With DFT-LDA, we obtain for cubic Ta3MoC4 (Pm-3m) (remark: doubtful) a ΔE_mix vs. Fm-3m TaC and Fm-3m MoC of -2.534 meV atom⁻¹.